r2SCAN+rVV10 predicts that Sc3SBr7 in No. 156 has an occupation n_3d per Sc atom of 1.6, an occupation n_3p per S atom of 4.7, a band center ε_3p − E_VBM of occupied S states of -1.25 eV, an occupation n_4p per Br atom of 5.4 and a band center ε_4p − E_VBM of occupied Br states of -1.74 eV. r2SCAN+rVV10 gives C10H14Cl2N2O2Pd in No. 2 an occupation n_2p per C atom of 2.8, a band center ε_2p − E_VBM of occupied C states of -4.83 eV, an occupation n_2p per O atom of 4.0, a band center ε_2p − E_VBM of occupied O states of -5.71 eV, an occupation n_3p per Cl atom of 5.5 and a band center ε_3p − E_VBM of occupied Cl states of -1.61 eV. r2SCAN+rVV10 gives Ag2CdSiSe3S in No. 8 an occupation n_4d per Ag atom of 9.8, a band center ε_4d − E_VBM of occupied Ag states of -3.38 eV, an occupation n_4d per Cd atom of 10, a band center ε_4d − E_VBM of occupied Cd states of -8.66 eV, an occupation n_3p per Si atom of 2.2 and an occupation n_4p per Se atom of 4.8. r²SCAN gives Ca3Rh2P3 in No. 63 an occupation n_4d per Rh atom of 8.5, an E_F-referenced center of mass of the occupied Rh 4d partial DOS of -3.13 eV, an occupation n_3p per P atom of 4.2 and an E_F-referenced center of mass of the occupied P 3p partial DOS of -3.61 eV. r²SCAN predicts that Sr2Ni4InSn3 in P-4m2 has an occupation n_5s per Sn atom of 1.5, an E_F-referenced center of mass of the occupied Sn 5s partial DOS of -7.61 eV, an occupation n_5p per Sn atom of 3.2 and an E_F-referenced center of mass of the occupied Sn 5p partial DOS of -2.72 eV. r2SCAN+rVV10 gives AgHgCl in No. 31 an occupation n_4d per Ag atom of 9.9, a band center ε_4d − E_VBM of occupied Ag states of -3.92 eV, an occupation n_5d per Hg atom of 10, a band center ε_5d − E_VBM of occupied Hg states of -6.83 eV, an occupation n_3p per Cl atom of 5.6 and a band center ε_3p − E_VBM of occupied Cl states of -3.62 eV. r²SCAN gives Hf3Zr3CoAl2 in No. 189 an occupation n_3p per Al atom of 2.4 and an E_F-referenced center of mass of the occupied Al 3p partial DOS of -1.98 eV. r2SCAN+U gives Ca2MnTaO6 in No. 11 an occupation n_3d per Mn atom of 4.9, a band center ε_3d − E_VBM of occupied Mn states of -3.58 eV, an occupation n_5d per Ta atom of 2.4, a band center ε_5d − E_VBM of occupied Ta states of -4.74 eV, an occupation n_2p per O atom of 5.1 and a band center ε_2p − E_VBM of occupied O states of -3.09 eV. r²SCAN predicts that Sc8C3OSe3 in No. 166 has an occupation n_4p per Se atom of 4.7 and an E_F-referenced center of mass of the occupied Se 4p partial DOS of -4.44 eV. r²SCAN predicts that CmFePO in P4/nmm has a number of electrons in occupied 6d states per curium atom of 1.5, a mean energy of the occupied curium 6d states measured from E_F of -4.65 eV, a number of electrons in occupied 5f states per curium atom of 7.1, a mean energy of the occupied curium 5f states measured from E_F of -2.91 eV, an occupation n_3d per Fe atom of 6.8 and an E_F-referenced center of mass of the occupied Fe 3d partial DOS of -2.96 eV. r²SCAN gives Ca2LaGeS4Cl3 in No. 36 an occupation n_5d per La atom of 1.6, an occupation n_4f per La atom of 0.2, a band center ε_4f − E_VBM of occupied La states of -1.59 eV, an occupation n_4s per Ge atom of 1.2, a band center ε_4s − E_VBM of occupied Ge states of -9.39 eV and an occupation n_4p per Ge atom of 2.2. r²SCAN predicts that Zr3Fe3CuGe2 in No. 189 has an occupation n_4d per Zr atom of 3.2, an E_F-referenced center of mass of the occupied Zr 4d partial DOS of -2.24 eV, an occupation n_3d per Fe atom of 6.6, an E_F-referenced center of mass of the occupied Fe 3d partial DOS of -2.86 eV, an occupation n_3d per Cu atom of 9.6 and an E_F-referenced center of mass of the occupied Cu 3d partial DOS of -3.62 eV. r2SCAN+rVV10 predicts that Rb2PbSb2 in No. 12 has an occupation n_5s per Sb atom of 1.7, a band center ε_5s − E_VBM of occupied Sb states of -8.81 eV, an occupation n_5p per Sb atom of 3.8 and a band center ε_5p − E_VBM of occupied Sb states of -2.02 eV. r²SCAN predicts that SrZrTiIr2 in I-4m2 has an occupation n_4d per Zr atom of 3.1, an E_F-referenced center of mass of the occupied Zr 4d partial DOS of -2.64 eV, an occupation n_3d per Ti atom of 2.8, an E_F-referenced center of mass of the occupied Ti 3d partial DOS of -2.06 eV, an occupation n_5d per Ir atom of 8.1 and an E_F-referenced center of mass of the occupied Ir 5d partial DOS of -3.06 eV. r²SCAN gives Zn3Al4 in No. 12 an occupation n_3d per Zn atom of 9.9, an E_F-referenced center of mass of the occupied Zn 3d partial DOS of -7.93 eV, an occupation n_3p per Al atom of 2.5 and an E_F-referenced center of mass of the occupied Al 3p partial DOS of -4.42 eV. r²SCAN predicts that Tm3Ir3Ga8 in No. 71 has an occupation n_4p per Ga atom of 2.2 and an E_F-referenced center of mass of the occupied Ga 4p partial DOS of -3.65 eV.